Calculated properties

[r2SCAN meta-GGA] amorphous Ga-Zn oxide (Ga:Zn = 1:1), Zn atom (bonded to 4 O; 3.93 Å from the defect) at an O vacancy holding one H (charge -1; as H on metal; the missing O was bonded to 2 Ga and 1 Zn; nearest metals Zn at 1.7 Å, Ga at 1.7 Å, Ga at 2.1 Å, Zn at 3.4 Å and Ga at 3.5 Å) (remark: such values missed their lab check; a learned potential made the glass; metals trap two of the electrons): quadrupole coupling C_Q of ⁶⁷Zn = -12.2 MHz, field-gradient asymmetry η = 0.76
[r²SCAN+rVV10] GeO2 in non-crystalline form, reaction Ge-O + HCl → Ge-Cl + H-O of one molecule with one Ge-O bond, at one 1.75 Å bond picked as typical, with the attacked Ge bonded to 4 O, and the leaving O to 2 Ge at an angle of 126° to the bond (remark: this method missed its lab check on reaction energies; a learned potential made the glass): free energy of reaction (each gas at 1 bar, 25 °C) = 0.96 eV, free energy of reaction (each gas at 1 bar, 400 °C) = 1.49 eV, free energy of reaction (each gas at 1 bar, 900 °C) = 2.16 eV
[HSE06 on r²SCAN geometries] amorphous oxide with a metal composition of In:Ga:Zn = 1:1:2, O atom (bonded to 3 In and 1 Zn; 3.58 Å from the defect) at interstitial H (charge -1; as a hydroxyl; nearest metals Zn at 2.5 Å, Zn at 2.6 Å, Ga at 2.7 Å, In at 2.9 Å and Zn at 3.0 Å) (remark: such values missed their lab check; a learned potential made the glass; metals trap two of the electrons, and in HSE06 such forms are almost never as stable as charge +1; includes a lasting rearrangement of the glass): quadrupole coupling C_Q of ¹⁷O = -3.08 MHz
[ωB97M-V/C-PCM//B3LYP-D4] splitting of the silicon model compound Si(SiH3)(OH)2-SiH3 at the Si-Si bond by the HF2⁻ anion in water, no further explicit waters, etchant at 1 mol/L, associative path (remark: this method missed its lab check; with so few waters the barrier may be far off): Gibbs energy barrier at 25 °C (largest rise from the reactants or any minimum reached first) = 30.5 kJ/mol, log10 of the Eyring rate per bond in s⁻¹ (25 °C, 1 mol/L of etchant) = 7.4
[r²SCAN ΔSCF on r²SCAN+rVV10 geometries] AlN(10-10), with one OH on each top Al and one H on each top N, surface O atom (bonded to H and Al, and to Mo of the adsorbate; donating an H bond to O; level with the adsorbate-free surface's top heavy atom; one of 2 alike) beside intact adsorbed MoO2Cl2, coverage 1.08 per nm² (remark: its lab check passed, but had no case like this; the surface is metastable, as it has a lower form): core-level O 1s binding energy (from the vacuum level of the adsorbate-free surface, calibrated to one measured line) = 536.83 eV
[DD-r²SCAN + one-dimensional multiphonon theory with HSE06 coupling] gallium nitride (GaN), S–Mn complex (SN–MnGa), net spin 4 μB at charge +1 and 5 μB at charge 0, in a metastable form at charge +1 (remark: the carrier changes its orbital on the way; from an extrapolated curve; such values missed their lab check badly, and real capture can be far faster): direct multiphonon capture cross-section at 300 K (hole capture at charge 0) = 7.4e-16 cm²
[r²SCAN on HSE06 geometries] wurtzite ZnO in P63mc, Cu on Zn's site next to interstitial Li, charge +1, spin 1/2, about C1 symmetry, nucleus: Li with 3 O at 1.87 to 1.97 Å, 1 Cu at 2.41 Å and 5 Zn at 2.41 to 2.54 Å, part of the defect, 2.41 Å from the atom with the most spin: isotropic ⁷Li hyperfine coupling a = -0.75 MHz, axial ⁷Li hyperfine coupling b (A∥ = a + 2b) = 1.43 MHz, quadrupole coupling eQVzz/h of ⁷Li = -0.17 MHz, net spin on the atom (in its Voronoi cell) = -0.003 electrons
[CCSD(T)//ωB97X-D3(BJ)] vapor-phase elimination of atomic Cl from TiCl4(CO) to give TiCl3(CO) (remark: not checked against measurements; some of this molecule's thresholds have a large triples correction): bond dissociation energy at 0 K = 3.44 eV
[LDA on r²SCAN+rVV10 geometries] Gd substituting for Hf paired with an O vacancy at the 180° domain wall on (100) in polar orthorhombic (Pca2₁) HfO2, with the tetragonal pattern reversed and the polar layers in register, charge +1, defect at (0, 0, 0) and (0.25, -0.25, 0.25) of the non-polar parent's cell, 3-fold O site, one defect per 51 Å² of wall, wall moving with oxygen crossing the cation plane (remark: not checked against measurements): barrier for the same area of wall without the defect = 0.124 eV
[r2SCAN meta-GGA] BAs in F-43m, Li interstitial at the As-core 30° Shockley partial dislocation, Burgers vector 1/6⟨112⟩, line along ⟨110⟩, glide plane (111), core structure: glide set, with its core atoms paired along the line, one defect per 13.5 Å of line (remark: this method missed its lab check in Si; the core shifts or is rebuilt, so it depends on the defects' spacing; includes the potential of a charged line, which depends on the cell): binding energy to the dislocation (positive if they attract, Fermi level 0.11 eV above the valence band) = 0.22 eV, binding energy to the dislocation (positive if they attract, Fermi level 0.7 eV above the valence band) = 1.13 eV
[RPBE//r²SCAN+rVV10] SiO2(101) surface (α-cristobalite) bearing 4.9 OH/nm² as single silanols, reaction O-WCl4* + H2O + H2O → O-WCl3(OH)* + HCl + H2O (co-reactant's ligand exchange; following O-H* + WCl5 → O-WCl4* + HCl; the grafted W is bonded to one O and one OH of the surface), 1.63 nm² cell (remark: not checked against measurements): co-adsorption energy of both molecules before reaction (negative if bound) = -1.43 eV, reaction energy (from the separated reactants to the separated products) = -0.34 eV, reaction energy (from the separated reactants to the separated products, at the best site found) = -0.14 eV, reaction energy (from the separated reactants to the adsorbed products, before desorption) = -0.12 eV, desorption energy of both gaseous products = -0.21 eV
[HSE06 hybrid DFT] zinc-blende InP in F-43m, Ga on P's site, in its lowest form at each charge (remark: the spin is unsure): relaxation volume (charge 0) = 10.7 Å³, slope of the formation energy with tensile biaxial strain in the (001) plane (charge 0, minimum over orientations) = -68 meV/%, slope of the formation energy with tensile biaxial strain in the (001) plane (charge 0, maximum over orientations) = -31 meV/%, slope of the formation energy with tensile strain under uniaxial stress along [110] (charge 0, minimum over orientations) = -61 meV/%, slope of the formation energy with tensile strain under uniaxial stress along [110] (charge 0, maximum over orientations) = -6 meV/%
[PBEsol on r²SCAN geometries] W(001)/o-Hf0.5Zr0.5O2/W(001) capacitor with an excess of 6.0 O/nm², La on Zr's site (2.7 Å into the orthorhombic Hf0.5Zr0.5O2 from the electrode's outer plane that the polarization points towards; nearest its centre are La at 0.0 Å, O at 2.3 Å and O at 2.4 Å) in a stack (remark: atoms' shifts narrowly missed their lab check; one small model of the interface; the stack has a lower, rebuilt form; includes a wider rearrangement of the stack): initial-state O 1s binding-energy shift caused by the defect (one atom 2.7 Å from the defect's centre) = 0.42 eV, initial-state W 4f binding-energy shift caused by the defect (mean over 2 atoms 3.2 Å from the defect's centre) = -0.06 eV, initial-state Zr 3d binding-energy shift caused by the defect (one atom 3.6 Å from the defect's centre, the lower in value of 2 sorts there) = 0.14 eV, initial-state Zr 3d binding-energy shift caused by the defect (one atom 3.6 Å from the defect's centre, the higher in value of 2 sorts there) = 0.32 eV, initial-state Hf 4f binding-energy shift caused by the defect (one atom 3.6 Å from the defect's centre) = -0.04 eV, initial-state Zr 3d binding-energy shift caused by the defect (one atom 3.7 Å from the defect's centre) = -0.01 eV
[r2SCAN meta-GGA] amorphous oxide with a metal composition of In:Ga:Zn = 10:1:1, In atom (bonded to 5 O at 2.04 to 2.32 Å), defect-free, quenched sample 6 (remark: such values missed their lab check, which had only other elements; a learned potential made the glass): quadrupole coupling C_Q of ¹¹⁵In = -196 MHz, field-gradient asymmetry η = 0.77
[r²SCAN+rVV10] a regular Si-O bond near the interface of amorphous Al2O3 on amorphous SiO2, 0.4 Å into the amorphous Al2O3 from interface 1, total charge 0, reaction: Si-O + HF → Si-F + H-O (remark: one path at one site in one model; an end point may not be fully relaxed; not checked against measurements): energy of the initial state relative to the neutral site alone and HF in the gas = -0.62 eV, energy of the transition state relative to the neutral site alone and HF in the gas = 1.33 eV, energy of the final state relative to the neutral site alone and HF in the gas = 0.56 eV
[LAK on r²SCAN geometries] amorphous oxide of In and Ga in the atomic ratio 1:2, In atom (bonded to 6 O; to 5 O without the defect; 3.38 Å from the defect) at an O vacancy with one H 3.6 Å away (charge -1; as H on metal; the missing O was bonded to 1 In and 2 Ga; the metals nearest to the vacant site are In at 1.5 Å, Ga at 1.7 Å, In at 2.5 Å, Ga at 3.0 Å and Ga at 3.3 Å) (remark: such values missed their lab check, which had only other elements; a learned potential made the glass; metals trap two of the electrons, and in HSE06 such forms are almost never as stable as charge +1): quadrupole coupling C_Q of ¹¹⁵In = 151 MHz